crystal & space group & system & theory & remark & on-site force constant of Ta (softest direction) [eV/Å²] & on-site force constant of Ta (intermediate direction) [eV/Å²] & on-site force constant of Ta (stiffest direction) [eV/Å²] \\
\hline
3C-SiC & - & point defect $\mathrm{Ta_{C}}$, charge +3, Ta relaxed off the site, like an interstitial beside a vacancy & DFT-HSE06 & - & 28.2 & 41.3 & 41.3 \\
zinc-blende BP & F-43m & Ta on B's site, charge +2, Ta relaxed off the site & DFT-HSE06 & from a small supercell, whose images affect the defect strongly & 11.1 & 34.1 & 34.1 \\